DFT results

| Compound | Space group | Functional | Average Bader charge of Rh [e] | Average Bader charge of Sn [e] |
|---|---|---|---|---|
| SnRh₅ | Cmmm, no. 65 | DFT-r2SCAN | -0.18 | 0.90 |